DFT (PBEsol) gives Sr6AsN (space group C2/m) (-1% axial strain in the [100] direction) (remark: without LO-TO splitting) a top zone-centre optical mode of 273 cm⁻¹.

SCAN+rVV10 predicts that ScSiTe3 (space group P-31m) has a calculated direct gap Eg,dir of 1.180 eV.

hybrid DFT (HSE06) gives InAl3P3Sb (space group Pmm2) (remark: doubtful) an electron effective mass of 0.29 m_e.

PET-OMat-S (machine-learned potential) predicts that Li2Mg2SbBi (space group P4mm) (remark: without LO-TO splitting) has a top zone-centre optical mode of 300 cm⁻¹.

hybrid DFT (HSE06) predicts that the cesium gold chloride Cs2AuCl (space group Cmcm) ((001) plane strained biaxially by +2.4%) has an atomic volume of 44.9 Å³/atom.

HISS predicts that the cobalt aluminum silicide Co2Al2Si (space group P-3m1) has a DOS within ~0.2 eV of EF of 0.388 states/eV per atom, a VRH shear modulus G of 112.3 GPa, a Hill-averaged Young's modulus of 281.9 GPa, an elastic stiffness constant C11 of 340.8 GPa, an elastic stiffness constant C12 of 152.2 GPa and an elastic stiffness constant C13 of 102.0 GPa.

SCAN+rVV10 predicts that Y4TeSe3At4 (space group Cm) has a harmonic mean of the directional hole effective masses of 0.508 m_e.

DFT (PBEsol) gives orthorhombic LaLuO3 (+2% axial strain in the [100] direction) an atomic volume of 14.5 Å³/atom.